K$_{2}$AgF$_{3}$ in P$\bar{3}$m1 by LDA => cell volume per atom 16 Å3/atom